Compound	Space group	Functional	Result
YCoIr	Imma	r2SCAN	mean Bader basin volume (Y) 14.1 Å³; mean Bader basin volume (Co) 13.9 Å³; mean Bader basin volume (Ir) 22.4 Å³
Fe4Ir2AlSi	P-4m2	r2SCAN	site moments (Ir) 0.33 μB; site moments (Al) -0.06 μB; site moments (Si) -0.06 μB
Sr2ScSbO6	C2/m	r2SCAN	calculated band gap 4.45 eV
Ti4In3	P6/mmm	r2SCAN	volume 19.1 Å³/atom
Ba3Au3Ga2	Cmcm	r2SCAN	plasma frequency 2.25 eV; rms Fermi velocity 3.01 ×10⁵ m/s; resistivity times mean free path 32.7 ×10⁻¹⁶ Ω m²; lowest plasma frequency 1.79 eV; highest plasma frequency 2.56 eV; resistivity times mean free path along best axis 26.5 ×10⁻¹⁶ Ω m²
C6H6ClCuNO3	P-1	r2SCAN+rVV10	mean Bader charge (N) -1.31 e; mean Bader charge (H) 0.29 e; mean Bader charge (Cu) 1.17 e; mean Bader charge (C) 0.46 e; mean Bader charge (O) -1.24 e; mean Bader charge (Cl) -0.64 e
La2CuGe6	Amm2	r2SCAN	interband ε2 (0.5 eV) 81; interband ε2 (0.75 eV) 61; interband ε2 (1 eV) 45; interband ε2 (1.25 eV) 31; interband ε2 (1.5 eV) 24; interband ε2 (2 eV) 15
Ag6SeSCl2	P1	r2SCAN with spin–orbit coupling	valence spin splitting 25 meV; conduction spin splitting 0.00 meV; conduction spin splitting coefficient α 0.09 eV Å
RbTlMnBr6	P-31c	r2SCAN+U+rVV10	net magnetic moment 0.33 μB/atom
Zn3MnO4	I-42m	r2SCAN+U	quadrupole coupling size (O) 1.46 MHz; highest NQR line (O) 0.436 MHz
Rh2PdIn3	P-3m1	r2SCAN	calculated band gap 0.00 eV
BaGd2Se4	Pnma	r2SCAN+rVV10 shifted to the HSE06 gap	refractive index at 589 nm (along a) 2.66; refractive index at 589 nm (along b) 2.75; refractive index at 589 nm (along c) 2.73